{"compound": "ZnO (zinc oxide)", "system": "native O interstitial (Oᵢ), charge +1, spin 1/2, about C1 symmetry, nucleus: Zn with 4 O at 1.92 to 2.10 Å, 2.1 Å from the atom with the most spin", "method": "DD-PBE0 on HSE06 geometries", "remark": "the isotropic part lacks core polarization", "isotropic hyperfine coupling constant of ⁶⁷Zn [MHz]": -10.6, "⁶⁷Zn anisotropic hyperfine constant b (A∥ = a + 2b) [MHz]": 2.75}
{"compound": "monoclinic InGaZnO₄ (IGZO)", "space_group": "P2/m", "system": "Li–N complex (Li_{Zn}–N_{O}), Ga and Zn ordered in rows, charge +1, spin 1/2, on the O site with 2 Ga and 2 Zn at a mean 2.03 Å, about C1 symmetry, nucleus: Zn with 4 O at 1.95 to 2.21 Å, 2.34 Å from the atom with the most spin", "method": "HSE", "remark": "this charge is never the stable one; the isotropic part lacks core polarization", "isotropic hyperfine coupling constant of ⁶⁷Zn [MHz]": 9.28, "⁶⁷Zn anisotropic hyperfine constant b (A∥ = a + 2b) [MHz]": 3.67}
{"compound": "Si (silicon)", "system": "Zn–Fe complex (Zn_{Si}–Feᵢ), charge -1, spin 3/2, about C3v symmetry, nucleus: Zn with 4 Si at 2.29 to 2.42 Å and 1 Fe at 2.46 Å, part of the defect, 2.46 Å from the atom with the most spin", "method": "PBEsol on HSE06 geometries", "remark": "the isotropic part lacks core polarization", "isotropic hyperfine coupling constant of ⁶⁷Zn [MHz]": 0.51, "⁶⁷Zn anisotropic hyperfine constant b (A∥ = a + 2b) [MHz]": -0.57}
{"compound": "alpha-alumina", "system": "Zn incorporated on the Al sublattice (Zn_{Al}), charge +1, spin 1, about C3 symmetry, nucleus: Zn with 6 O at 1.93 to 2.08 Å, part of the defect, 2.08 Å from the atom with the most spin", "method": "HSE", "remark": "the isotropic part lacks core polarization", "isotropic hyperfine coupling constant of ⁶⁷Zn [MHz]": -66.7, "⁶⁷Zn anisotropic hyperfine constant b (A∥ = a + 2b) [MHz]": -0.41}
{"compound": "beta-silicon nitride", "system": "Zn incorporated on the Si sublattice (Zn_{Si}), charge 0, spin 1, about Cs symmetry, nucleus: Zn with 4 N at 1.89 to 1.99 Å, part of the defect, 1.95 Å from the atom with the most spin", "method": "PBEsol on HSE06 geometries", "remark": "the isotropic part lacks core polarization", "isotropic hyperfine coupling constant of ⁶⁷Zn [MHz]": -11.4, "⁶⁷Zn anisotropic hyperfine constant b (A∥ = a + 2b) [MHz]": -0.70}
{"compound": "alpha-quartz silica", "space_group": "P3₂21", "system": "Zn incorporated on the Si sublattice (Zn_{Si}), charge -1, spin 1/2, about C2 symmetry, nucleus: Zn with 4 O at 1.84 to 1.86 Å, part of the defect, 1.84 Å from the atom with the most spin", "method": "DD-PBE0 on HSE06 geometries", "remark": "the isotropic part lacks core polarization", "isotropic hyperfine coupling constant of ⁶⁷Zn [MHz]": -86.7, "⁶⁷Zn anisotropic hyperfine constant b (A∥ = a + 2b) [MHz]": -18.6}